Simulation summary

We ran r²SCAN on near-interfacial O_i defect in an a-HfO2/a-In3GaZn2O8 stack (5.9 Å into the amorphous HfO2 from interface 1, bonded to 2 Hf + 1 O at charge +2, bonded to 3 Hf at charge -2) (remark: one site in one model; a metastable level in HSE06; includes a wider rearrangement of the stack; the defect moves or rebonds away from this site; not converged with the cell's size; the same calculation in HSE06 missed its lab check) and found that its transition level above valence band of amorphous In3GaZn2O8 (+2/+1) is 0.97 eV.